CdHg3Se3Te (space group R3m, no. 160), neutral Te_Cd, 32-atom cell
functional: AM05
remark: doubtful
net magnetic moment of the simulation cell (spin only): 0.249 μB
largest atomic spin magnetic moment: 0.074 μB

L12 Fe3Ge, Ru_Fe, 1 in 24
functional: OFR2
remark: doubtful
net magnetic moment of the simulation cell (spin only): 54.07 μB

Rb4AuBr3 (space group Cmmm, no. 65), neutral V_Br (site 1 of 2), 32-atom cell
functional: r2SCAN+rVV10
net magnetic moment of the simulation cell (spin only): 1 μB
largest atomic spin magnetic moment: 0.024 μB

chalcopyrite CuGaS2, Fe_Cu, 1 in 8
functional: DFT-r2SCAN
net magnetic moment of the simulation cell (spin only): 3 μB
largest atomic spin magnetic moment: 2.679 μB